| crystal | symmetry | functional | shear modulus μ [GPa] | Young's modulus E [GPa] | Poisson's ratio | calculated density [g/cm3] | bulk modulus −V(∂P/∂V) [GPa] | universal elastic anisotropy index | expt. |
|---|---|---|---|---|---|---|---|---|---|
| IrZnIn2 | P63/mmc | DFT (r2SCAN) | 47.3 | 126 | 0.34 | 11 | 129 | 0.49 | - |
| YMgTiS4 | Imma | DFT (r2SCAN) | 27.5 | 73.2 | 0.33 | 3.08 | 71.5 | 0.45 | - |
| GaSiTe | No. 166 | r2SCAN+rVV10 | 24.8 | 60.2 | 0.22 | 4.69 | 30.8 | 1.8 | - |
| ZrCuGa2 | No. 123 | DFT (r2SCAN) | 71.8 | 180 | 0.25 | 7.64 | 122 | 0.16 | - |
| Rb3AuSn4 | No. 59 | DFT (r2SCAN) | 8.2 | 20.9 | 0.28 | 4.85 | 14.6 | 1.6 | - |
| Hf3Ti3GeSi2 | No. 189 | DFT (r2SCAN) | 95.1 | 235 | 0.24 | 8.62 | 149 | 0.36 | - |
| Be4TeO7 | No. 216 | DFT (r2SCAN) | 122 | 305 | 0.25 | 4.20 | 201 | 0.36 | density 4.2 g/cm³ (cubic, powder, measured density) |
| Y3Ni4B4N3 | No. 139 | DFT (r2SCAN) | 110 | 278 | 0.27 | 6.35 | 199 | 0.36 | - |